Simulation summary

hexagonal Sc3CrAl3Si2 in P-62m was studied in r²SCAN, where its mean atomic volume equals 17.2 Å^3/atom.

Within r2SCAN+rVV10 shifted to the HSE06 gap, rhombohedral FrCeSe2 in R-3m is found to have a RI (long-wavelength limit) of 2.09, an optical permittivity ε_opt of 4.38, a real refractive index (589 nm) of 2.16, a long-wavelength refractive-index anisotropy of 0.059, a birefringence (λ = 589 nm) of 0.069 and an Abbe coefficient of 22.

CsAg2GaF6 in R-3 was studied in HSE, where its theoretical band gap Eg equals 4.30 eV.

Within r²SCAN, trigonal ZrTiSbAs in P-3m1 is found to have an average interband contribution to Im(ε) in the 800–2500 nm range of 33.

Within r²SCAN, monoclinic Mn2PdTe4 in C2/m is found to have an elastic stiffness constant C44 of 21.9 GPa, an elastic stiffness constant C55 of 17.4 GPa, an elastic stiffness constant C66 of 13.4 GPa, an elastic stiffness constant C15 of -6.8 GPa, an elastic stiffness constant C25 of 6.4 GPa and an elastic stiffness constant C35 of 2.2 GPa.

Within r²SCAN, cubic Ra2LuReO6 in Fm-3m is found to have a number of 5d electrons per lutetium atom in filled states of 1.4, an occupied Lu 5d band centre relative to EF of -4.88 eV, a number of 4f electrons per lutetium atom in filled states of 14, an occupied Lu 4f band centre relative to EF of -3.94 eV, a number of 5d electrons per rhenium atom in filled states of 4.4 and an occupied Re 5d band centre relative to EF of -4.71 eV.

Within r²SCAN, tetragonal Sr2Pd3AgZn4 in P-4m2 (remark: metallic, and in good metals electrons carry most of the heat) is found to have a bulk-to-shear modulus ratio of 4.16, a vl of 3.75 km s⁻¹, a transverse acoustic velocity of 1.60 km s⁻¹, a mean acoustic wave velocity of 1.81 km s⁻¹, a Debye temperature TD of 198 K and a minimum lattice thermal conductivity of 0.52 W/(m·K).

Within r²SCAN, tetragonal Nb2Pd9Zn in P4/mmm is found to have an Im ε_inter at ħω = 0.5 eV of 31, an Im ε_inter at ħω = 0.75 eV of 32, an Im ε_inter at ħω = 1 eV of 40, an Im ε_inter at ħω = 1.25 eV of 49, an Im ε_inter at ħω = 1.5 eV of 43 and an Im ε_inter at ħω = 2 eV of 43.

Within r2SCAN+rVV10, monoclinic La6P5Te in C2/m is found to have a reflectance at 450 nm of 30 %, a reflectance at 550 nm of 31 %, a reflectance at 633 nm of 33 % and a reflectance at 650 nm of 33 %.

Within r2SCAN+rVV10, orthorhombic LiPb2BiO4 in Pmmn is found to have an effective electron mass in the b direction of 0.39 mₑ, an effective electron mass in the c direction of 0.72 mₑ and a me* along a of 1.3 mₑ.

Within r2SCAN+rVV10, KTl2YBr6 in R3 is found to have a hull distance of 46 meV/atom, a cohesive energy of the solid of 3.51 eV atom⁻¹, a mass density of 4.64 g/cc and a formation energy per atom including spin-orbit coupling of -1.585 eV atom⁻¹.

Within r2SCAN+rVV10, triclinic C6H16Cl2P2Sn in P-1 is found to have a pressure derivative of the band gap of 12.9 meV/GPa, a theoretical derivative of the band gap with respect to ln V of -0.16 eV, a theoretical slope of the minimum direct gap vs. ln(V/V0) of -0.31 eV and a bulk modulus B of 12.3 GPa.

Within r²SCAN, tetragonal Hf5Zn in P4/mmm is found to have an electric field gradient Vzz at Zn of -1.69 ×10²¹ V/m², an asymmetry parameter η of the Zn EFG tensor of 0.00, an abs(CQ) for Zn of 4.97 MHz and a highest Zn NQR frequency of 1.49 MHz.

Within r²SCAN, monoclinic Hf2Zr4Ti in C2/m (remark: metallic, and in good metals electrons carry most of the heat) is found to have a bulk-to-shear modulus ratio of 2.62, a vl of 4.09 km s⁻¹, a transverse acoustic velocity of 2.06 km s⁻¹, a mean acoustic wave velocity of 2.31 km s⁻¹, a Debye temperature TD of 244 K and a minimum lattice thermal conductivity of 0.58 W/(m·K).

monoclinic LaMnOSe2 in C2/m was studied in r²SCAN, where its ρλ along the worst axis equals 51.7 ×10⁻¹⁶ Ω m² and its spin polarization of the current equals 96 %.

Within r²SCAN, monoclinic Nb4Pt in C2/m is found to have an Im ε_inter at ħω = 3 eV of 20 and an Im ε_inter at ħω = 5 eV of 13.

triclinic NbTeO5 in P1 was studied in r2SCAN shifted to the HSE06 gap, where its RI (long-wavelength limit) equals 2.26, its optical permittivity ε_opt equals 5.12, its real refractive index (589 nm) equals 2.36, its long-wavelength refractive-index anisotropy equals 0.199, its birefringence (λ = 589 nm) equals 0.240 and its Abbe coefficient equals 17.

BaOs2P2 in I4/mmm was studied in r²SCAN, where its L* (CIELAB colour) equals 68, its redness (a*) equals 8, its CIE 1976 b* coordinate equals 2 and its chroma C* equals 8.

Within r²SCAN, monoclinic La4Mg3Rh2 in P2/m is found to have a mean atomic volume of 27.9 Å^3/atom.

Within r²SCAN, MnNiSi2 in P21 is found to have a ⟨q_Bader⟩(Mn) of 0.11 e, a ⟨q_Bader⟩(Ni) of -0.42 e and a ⟨q_Bader⟩(Si) of 0.15 e.

Within r²SCAN, cubic Rh2AuSn in Fm-3m is found to have an Im ε_inter at ħω = 0.5 eV of 21, an Im ε_inter at ħω = 0.75 eV of 32, an Im ε_inter at ħω = 1 eV of 36, an Im ε_inter at ħω = 1.25 eV of 30, an Im ε_inter at ħω = 1.5 eV of 26 and an Im ε_inter at ħω = 2 eV of 17.

cubic WCr in Pm-3m was studied in r²SCAN, where its number of 5d electrons per tungsten atom in filled states equals 4.8, its occupied W 5d band centre relative to EF equals -3.08 eV, its number of 3d electrons per chromium atom in filled states equals 5.2 and its occupied Cr 3d band centre relative to EF equals -2.28 eV.

triclinic Gd3CuO6 in P-1 was studied in r²SCAN, where its number of 5d electrons per gadolinium atom in filled states equals 1.2, its normalized first moment of the occupied Gd 5d projected density of states about the VBM equals -2.56 eV, its number of 4f electrons per gadolinium atom in filled states equals 7.1, its normalized first moment of the occupied Gd 4f projected density of states about the VBM equals -2.27 eV, its number of 3d electrons per copper atom in filled states equals 9.0 and its normalized first moment of the occupied Cu 3d projected density of states about the VBM equals -3.10 eV.

monoclinic AgUCl6 in C2/m was studied in r2SCAN+rVV10, where its mean Bader basin volume V_Bader of Ag equals 18.6 Å³, its mean Bader basin volume V_Bader of U equals 17.2 Å³ and its mean Bader basin volume V_Bader of Cl equals 29.8 Å³.